According to r²SCAN, an H atom (of a hydroxyl; nearest O at 0.967 and 2.50 Å; its O has Zn at 2.05 Å (which has 4 O), In at 2.12 Å (5 O)) at interstitial H (charge +1; as a hydroxyl; nearest metals In at 2.5 Å, Zn at 2.6 Å, Zn at 2.8 Å, Ga at 2.9 Å and Zn at 3.2 Å) in reduced-density amorphous InGaZnO$_4$ (ρ = 5.53 g cm⁻³) (remark: such values missed their lab check, which had only other elements; a learned potential made the glass) has a C_Q (e²qQ/h) of ²H of 0.303 MHz and a η (EFG) of 0.04.